Simulation summary

compound & space group & system & method & result \\
\hline
Pd$_{20}$Te$_7$ & R-3 & - & r²SCAN+rVV10 & shear modulus 25 GPa; Young's modulus 70 GPa \\
La$_2$O$_7$Sn$_2$ pyrochlore & - & neutral vacancy on the O sublattice (VO) & r2SCAN & change of the net moment by a vacancy 0.00 μB \\